Calculations on tungsten replacing hafnium adjacent to barium replacing hafnium (W_Hf–Ba_Hf) in monoclinic hafnium dioxide (P2₁/c) (charge 0, atom: O with 1 W at 1.84 Å, 1 Hf at 2.23 Å and 1 Ba at 2.59 Å, 1.8 Å from the defect) with PBEsol ΔSCF on r²SCAN geometries (remark: such values missed their lab check) yield a ΔE_B(O 1s) relative to the same site in the perfect lattice of 0.41 eV and an O 1s BE shift referenced to the mean over O sites in the pristine host of 0.18 eV.

Calculations on an O atom (bonded to 3 Hf at 2.03 to 2.08 Å; 0.2 Å from the defect's centre; 4.2 Å into the monoclinic HfO2(010) from the electrode's outer plane) at an O vacancy (4.1 Å into the monoclinic HfO2(010) from the electrode's outer plane) in a stack of MIM structure with a monoclinic HfO₂(010) dielectric, TiN(001) electrodes and 7.5 × 10¹⁴ cm⁻² of excess O with LAK ΔSCF on r²SCAN geometries (remark: atoms' shifts narrowly missed their lab check; one small model of the interface; includes a wider rearrangement of the stack; atoms move off their sites; the defect has rebonded away from its first site; a lower structure may be missing) yield an O 1s binding energy shift with respect to the same atom without the defect of 0.87 eV.

With HSE06 ΔSCF on r²SCAN geometries, we obtain for an O atom (of a hydroxyl; neighbours Ga at 1.92 Å (which has 4 O), Zn at 2.04 Å (4 O), Zn at 2.43 Å (5 O); H at 0.992 Å; 0.99 Å from the defect) at interstitial H (charge -1; as a hydroxyl; nearest metals Zn at 2.3 Å, Ga at 2.4 Å, Ga at 2.5 Å, Ga at 2.7 Å and Ga at 2.8 Å) in amorphous oxide of Ga and Zn in the atomic ratio 2:1 (remark: a learned potential made the glass; metals trap two of the electrons; includes a lasting rearrangement of the glass; without the cell's charged background, about 0.2 eV higher per unit of positive charge) an O 1s XPS binding energy shift vs. the mean over O atoms in the defect-free film of 1.17 eV.

Calculations on an O atom (neighbours Zn at 1.94 Å (which has 4 O), Zn at 2.00 Å (4 O), In at 2.14 Å (5 O), Zn at 2.18 Å (4 O); 2.32 Å from the defect) at an O vacancy holding two H (charge 0; as two H on metals; the missing O was bonded to 3 In and 1 Zn; nearest metals In at 2.0 Å, Zn at 2.3 Å, In at 2.5 Å, In at 2.5 Å and Zn at 2.6 Å) in In-Ga-Zn oxide (amorphous, 2:1:3 metal atomic ratio) with r²SCAN ΔSCF (remark: not checked against measurements; a learned potential made the glass) yield an O 1s XPS binding energy shift vs. the mean over O atoms in the defect-free film of -0.39 eV.

Calculations on an O atom (in C4H10AlO3; bonded to 2 O) of the adsorbed product of the step O-AlEt2* + O3 → O-AlEt(CH2CH2-OOOH)* (earlier: AlEt3 monomer binds at O-H and loses Et as C2H6) on α-cristobalite SiO2(101) with 4.9 single silanols per nm² (coverage 0.61 per nm²) with PBEsol ΔSCF on r²SCAN+rVV10 geometries (remark: not checked against measurements; the product may have lower forms; less sure, as electrons probably drifted into a level that the hole pulls down) yield an O 1s chemical shift relative to O with 2 O neighbors in gas-phase O₃ of -7.24 eV.

With PBEsol ΔSCF on HSE06 geometries, we obtain for an O atom (bonded to 3 Al at 1.75 to 1.86 Å; 1.6 Å from the defect's centre; 2.2 Å into the amorphous Al2O3 from the interface) at an O vacancy (charge 0; 1.7 Å into the amorphous Al2O3 from the interface) in a stack of Al₂O₃/cation-terminated In₀.₅Ga₀.₅As(001) (remark: atoms' shifts narrowly missed their lab check; one small model of the interface; the alloy is an ordered stand-in; includes a wider rearrangement of the stack; its carriers may lie in a trap of the stack's own) an O 1s CLS vs. mean BE inside defect-free a-Al₂O₃ of 0.97 eV, an initial-state part of ΔE_B(O 1s) w.r.t. the mean E_B of interior sites in amorphous Al₂O₃ with the defect absent of 1.22 eV and an O 1s binding energy shift arising from final-state effects, relative to the average line inside the amorphous Al₂O₃ in the absence of the defect of -0.25 eV.

Calculations on an O atom (bonded to 1 Hf at 1.93 Å and 1 Zr at 1.99 Å with an angle of 102°; 2.4 Å from the defect's centre; 0.2 Å into the amorphous SiO2 from the SiO2/Hf0.5Zr0.5O2 interface nearest the channel's lower face) at interstitial H (charge -1; 2.2 Å into the amorphous SiO2 from the SiO2/Hf0.5Zr0.5O2 interface nearest the channel's lower face) in a stack of Si(001)/SiO₂/Hf₀.₅Zr₀.₅O₂ stack with r²SCAN ΔSCF on HSE06 geometries (remark: atoms' shifts narrowly missed their lab check; one small model of the interface) yield an O 1s BE shift vs. the mean BE inside defect-free a-SiO₂ on the channel's top surface of -2.75 eV.

With r²SCAN ΔSCF, we obtain for an O atom (neighbours Zn at 1.83 Å (which has 3 O), Zn at 1.95 Å (5 O), Zn at 1.97 Å (4 O); 2.78 Å from the defect) at interstitial H (charge -1; as H on metal; nearest metals In at 1.8 Å, In at 2.7 Å, Zn at 2.8 Å, Zn at 2.9 Å and Zn at 3.5 Å) in In-Ga-Zn oxide (amorphous, 2:1:1 metal atomic ratio) (remark: not checked against measurements; a learned potential made the glass; usually not the lowest form at this charge; without the cell's charged background, about 0.2 eV higher per unit of positive charge) an O 1s XPS binding energy shift vs. the mean over O atoms in the defect-free film of -0.65 eV.

Calculations on an O atom (bonded to 2 Si at 1.65 to 1.66 Å with an angle of 142°; 2.1 Å from the defect's centre; 0.1 Å into the Si0.75Ge0.25 from the Si0.75Ge0.25/SiO2 interface at the channel's upper face) at a Si dangling bond (backed by one Ge, one O and one Si) with added F (charge 0; 0.2 Å into the Si0.75Ge0.25 from the Si0.75Ge0.25/SiO2 interface at the channel's upper face) in a stack of HfO₂/SiO₂ on strained Si₀.₇₅Ge₀.₂₅(001) lattice-matched in plane to Si with HSE06 ΔSCF (remark: atoms' shifts narrowly missed their lab check; one small model of the interface; the alloy is an ordered stand-in) yield an O 1s binding energy shift with respect to the same atom without the defect of 0.18 eV.

Calculations on an O atom (bonded to 1 H at 0.98 Å, 2 Zn at 2.04 to 2.06 Å and 1 In at 2.22 Å; bonded to the added H; 5.1 Å into the amorphous InGaZnO4 from the other interface) at an O vacancy with added 2 H (charge +4; 6.0 Å into the amorphous InGaZnO4 from the interface) in a stack of non-crystalline SiO₂ layer over a non-crystalline InGaZnO₄ underlayer with r²SCAN ΔSCF on HSE06 geometries (remark: atoms' shifts narrowly missed their lab check; one small model of the interface; includes a wider rearrangement of the stack; an unsure alignment; the passivant doesn't stay bonded at the defect) yield an O 1s binding energy shift with respect to the same atom without the defect of 2.40 eV.

Calculations on an O atom (bonded to C and Si; one of 2 alike) of intact adsorbed Si(OMe)4 on adsorbate-free Cu(111) (θ = 1.14 nm⁻²) with r²SCAN ΔSCF on r²SCAN+rVV10 geometries (remark: not checked against measurements; the hole is probably overscreened in this small cell) yield a core-level O 1s binding-energy shift (relative to O bonded to C and Si in gaseous Si(OMe)4, after adding the adsorbate-free surface's work function) of 0.02 eV and a final-state (screening) part of the O 1s shift (relative to O bonded to C and Si in gaseous Si(OMe)4, after adding the adsorbate-free surface's work function) of -1.48 eV.

Calculations on an O atom (in ClOS; bonded to S, and to Si of the surface) of reacted SOCl2 (split into ClOS (on Si) and Cl (on Si)) on fully H-covered Si(111) (one terminal H per top Si) (θ = 0.87 nm⁻²) with HSE06 ΔSCF on r²SCAN+rVV10 geometries (remark: not checked against measurements; other products may be lower) yield an O 1s core-electron binding energy shift (ΔCEBE) relative to O bound to S in an isolated SOCl₂ molecule of -2.38 eV.

Calculations on zinc replacing aluminum adjacent to lanthanum replacing aluminum (Zn_Al–La_Al) in sapphire (aluminium oxide) (charge -1, atom: O with 2 Al at 1.78 to 1.88 Å, 1 Zn at 2.07 Å and 1 La at 2.12 Å, 2.1 Å from the defect) with PBEsol ΔSCF on r²SCAN geometries (remark: such values missed their lab check) yield an O 1s XPS chemical shift relative to the defect-free host of -1.43 eV.

Calculations on an O atom (bonded to 2 Al at 1.68 to 1.72 Å with an angle of 116°; 0.0 Å from the defect's centre; 1.5 Å into the amorphous Al2O3 from the interface) at an O dangling bond (backed by two Al) (charge -1; 1.5 Å into the amorphous Al2O3 from the interface) in a stack of monolayer WSe₂ capped with amorphous Al₂O₃ with PBEsol ΔSCF on HSE06+D3(BJ) geometries (remark: atoms' shifts narrowly missed their lab check; one small model of the interface) yield an O 1s CLS vs. mean BE inside defect-free a-Al₂O₃ of -1.81 eV, an initial-state part of ΔE_B(O 1s) w.r.t. the mean E_B of interior sites in amorphous Al₂O₃ with the defect absent of -1.55 eV and an O 1s binding energy shift arising from final-state effects, relative to the average line inside the amorphous Al₂O₃ in the absence of the defect of -0.26 eV.

Calculations on an O atom (bonded to C; O-C 1.17 Å; one of 2 alike) of intact adsorbed Mo(CO)6 on adsorbate-free Pd(111) (θ = 0.95 nm⁻²) with RPBE ΔSCF on r²SCAN+rVV10 geometries (remark: not checked against measurements; at best metastable, as a reacted form is lower) yield a core-level shift (CLS) of O 1s, after addition of the surface's pre-adsorption work function, with respect to O bound to C in the free hexacarbonylmolybdenum(0) molecule of -3.21 eV.

Calculations on an O atom (neighbours In at 2.08 Å (which has 4 O), In at 2.26 Å (4 O), In at 2.26 Å (6 O); 2.29 Å from the defect) at an O vacancy (charge 0; the missing O was bonded to 4 In; nearest metals In at 1.8 Å, In at 1.9 Å, In at 2.3 Å, In at 2.8 Å and Zn at 3.8 Å) in amorphous In-Ga-Zn oxide (In:Ga:Zn = 3:1:1) with HSE06 ΔSCF on r²SCAN geometries (remark: not checked against measurements; a learned potential made the glass; the structure isn't a minimum in HSE06; includes a lasting rearrangement of the glass) yield an O 1s XPS binding energy shift vs. the mean over O atoms in the defect-free film of -0.62 eV.